Simulation summary

Task: estimate the transition-state theory on HSE06-D3(BJ)//r²SCAN+rVV10 result for the ligand transfer O* + SOCl2 → O-SOCl* + Cl*, which hands Cl to a top Ti atom (originally bonded to 5 O) on bare rutile TiO2(110) (1.15 nm² cell) (remark: not checked against measurements; sensitive to the slab's thickness).
Answer: log10 of the kinetic constant in s⁻¹ for the adsorbed molecule passing over the barrier at 150 °C 8.3, log10 of the kinetic constant in s⁻¹ for the adsorbed molecule passing over the barrier at 250 °C 9.0 and log10 of the kinetic constant in s⁻¹ for the adsorbed molecule passing over the barrier at 350 °C 9.5

Task: estimate the r²SCAN+rVV10 result for HfO2 with the monoclinic P21/c structure, Er acceptors on 6.25% of the cation sublattice, O-site vacancies (1.56%) providing charge compensation (Hf30Er2O63 SQS supercell, one configuration, matched to the polar phase's (111) plane at 0% biaxial strain, own lowest-energy orientation) (remark: the monoclinic phase is strongly distorted).
Answer: average AIM (Bader) charge of Er 2.22 e, average AIM (Bader) charge of Hf 2.73 e and average AIM (Bader) charge of O -1.37 e